Q: What does r²SCAN+rVV10 give for 3R-GaSe?
A: The theoretical density is 5.02 g/cc, the ΔE vs. competing phases is -91 meV per atom and the cohesive energy is 3.53 eV per atom.
In experiments on GaSe (hexagonal), the density is 5.03 g/cm³ (300 K).